Computed values

Q: What does r2SCAN+SOC give for WCu2Te4 (space group I-42m) (remark: The undoped crystal's own electrons and holes change the coefficient by 10 μV/K or more up to 10¹⁸ per cm³ at 600 K and up to 10¹⁹ at 900 K, and the second set's often at heavier doping and lower temperature too. Those values hang on the gap, and on giving electrons and holes the same relaxation time. r2SCAN usually makes a gap too narrow. HSE06 gives these bands a gap of 0.95 eV)?
A: The undoped Seebeck coefficient with scattering by density of states (300 K) is 704 μV/K, the undoped Seebeck coefficient with scattering by density of states (600 K) is 473 μV/K and the undoped Seebeck coefficient with scattering by density of states (900 K) is 358 μV/K.

Q: What does r2SCAN+SOC give for TeSe (space group P1) (remark: The undoped crystal's own electrons and holes change the coefficient by 10 μV/K or more up to 10¹⁸ per cm³ at 600 K and up to 10¹⁹ at 900 K, and the second set's often at heavier doping and lower temperature too. Those values hang on the gap, and on giving electrons and holes the same relaxation time. r2SCAN usually makes a gap too narrow. HSE06 gives these bands a gap of 0.86 eV)?
A: The undoped Seebeck coefficient with scattering by density of states (300 K) is -705 μV/K, the undoped Seebeck coefficient with scattering by density of states (600 K) is -357 μV/K and the undoped Seebeck coefficient with scattering by density of states (900 K) is -199 μV/K.

Task: estimate the r2SCAN+SOC result for Zn2Ba2P2O (space group C2/m) (remark: The undoped crystal's own electrons and holes change the coefficient by 10 μV/K or more up to 10¹⁸ per cm³ at 900 K, and the second set's often at heavier doping and lower temperature too. Those values hang on the gap, and on giving electrons and holes the same relaxation time. r2SCAN usually makes a gap too narrow. HSE06 gives these bands a gap of 1.61 eV).
Answer: undoped Seebeck coefficient with scattering by density of states (600 K) -944 μV/K and undoped Seebeck coefficient with scattering by density of states (900 K) -660 μV/K

Q: What does HSE06+SOC give for Zn2TeS (space group P-4m2)?
A: The undoped Seebeck coefficient with scattering by density of states (900 K) is -860 μV/K.